- BaFeAl3 (Pm-3m), neutral C interstitial (C_i), 35-atom simulation cell, with respect to the elemental phases: PET-OMat-S (machine-learned potential) ΔEf 1.5 eV
- Pd8Zn2Se (P4/mmm), neutral Pd-on-Se antisite, 44-atom cell: HSE06 mean density of states in a window of roughly ±0.4 eV centred on EF 0.578 states/eV per atom
- MgV2O4 (R3m), substitutional Au impurity at the Mg site (Au_Mg) (4-fold site), 1/4 substitution: PBEsol mean density of states in a window of roughly ±0.4 eV centred on EF 0.592 states/eV per atom, near-EF spin polarization 71.00 %, total spin moment ms of the cell 14.99 μ_B, highest spin moment of any atom 1.637 μ_B
- Mg4Au3Bi (R-3m): HSE06 mean density of states in a window of roughly ±0.4 eV centred on EF 0.258 states/eV per atom
- LuPtAs (P63/mmc), substitutional Si impurity at the As site (SiAs), dopant: Si, 25%: r2SCAN mean density of states in a window of roughly ±0.4 eV centred on EF 0.343 states/eV per atom
- LaRhZn11 (P-1), neutral H interstitial (H_i), calculated in a cell of 26 atoms: HSEsol mean density of states in a window of roughly ±0.4 eV centred on EF 0.271 states/eV per atom
- Sc2Se (P63/mmc), substitutional Zr impurity at the Sc site (ZrSc), 1/16 substitution: LDA (remark: doubtful: it includes the strain energy of another functional's geometry) substitution energy 0.2 eV
- SnZnO2 (Pm), (0 1 0) facet, film thickness 11.9 Å: PBEsol electron affinity 3.3 eV
- CuAg3Cd2Ge2S4Se4 (C2): HSE06 average nearest-neighbor distance around Cu (CN = 4) 2.416 Å, average nearest-neighbor distance around Ag (CN = 4) 2.591 Å
- Ti4CoRu5Ir2Al4 (I4mm), dopants far apart: HSE06 mean density of states in a window of roughly ±0.4 eV centred on EF 0.148 states/eV per atom
- IrCo4 (I4/mmm): PET-OMat-S (machine-learned potential) bulk modulus K 181 GPa
- ordered Cs0.5Rb0.5MgSb (P4mm), substitutional Bi impurity at the Mg site (BiMg), 1/16 substitution: r2SCAN calculated widest DOS gap near the Fermi level EF 1.234 eV, calculated energy gap between occupied and unoccupied states 0.000 eV
- Pb3SSeTe (C2/m), (100) surface, 6.5 Å film: HSE06 ionization potential (IP) 4.5 eV
- CeNiAlSi3 (Cmcm): LDA (remark: doubtful: it includes the strain energy of another functional's geometry) enthalpy of formation -0.5 eV atom⁻¹
- ordered W0.75Mo0.25S1.25Te0.75 (P3m1), substitutional Sc impurity at the W site (ScW) (site 1 of 3), 1/9 substitution: r2SCAN+rVV10 substitution energy -1.0 eV
- NbRh (P2/m): r2SCAN mean density of states in a window of roughly ±0.2 eV centred on EF 0.962 states/eV per atom
- Mo3B2 (P4/mbm), substitutional Zr impurity at the Mo site (ZrMo) (12-fold site), 1/18 substitution: rMS-RPBEl (remark: doubtful: it includes the strain energy of another functional's geometry) substitution energy 0.2 eV
- ordered CuBS1.5Se0.5 (C2), substitutional Te impurity at the S site (TeS) (site 2 of 2), 1/12 substitution: r2SCAN lattice constant a 10.52 Å, length of lattice vector b 5.094 Å, c-axis length 5.140 Å, average nearest-neighbor distance at the 2-coordinate dopant site 2.231 Å, volume change per atom 3.022 %
- ordered Ba3Mo0.5W0.5O6 (R-3): PET-MAD-S 1.6+D3(BJ) (machine-learned potential) Debye temperature from elastic constants 259.1 K
- TaAg2 (P6/mmm): r2SCAN lattice constant a 4.674 Å, c-axis length 2.702 Å, theoretical density 12.88 g/cm³, mean distance to the closest neighbouring atom 2.700 Å, average nearest-neighbor distance around Ta (CN = 14) 2.973 Å
- La4InTe3 (I4/mmm), Pb substituting for In, 1 in 4: r2SCAN+SOC (remark: doubtful: it includes the strain energy of another functional's geometry) substitution energy -0.8 eV
- Ti3Fe2Zn (P4/mmm): PET-OMat-S (machine-learned potential) volume per atom 14 Å³ per atom
- cristobalite silicon(IV) oxide (P41212), (1 0 1) facet, film thickness 8.2 Å: non-SCC DFTB (tight binding) specific surface energy 1.1 J/m2; vs measured: SiO2 (phase not stated): mean surface energy = 0.287 J/m²
- Fe2IrAl3 (P4/mmm): PBEsol volume per atom 12 Å³ per atom